Simulation summary

1. HfO2(001) (monoclinic, hydroxylated, bridging OH at 7.6 nm⁻²), reacted HCl (split into Cl (on Hf) and H (on O)), coverage 0.95 × 10¹⁴ cm⁻²: r²SCAN on r²SCAN+rVV10 geometries (remark: other products may be lower) vacuum level with the adsorbate relative to that of the adsorbate-free surface 0.23 eV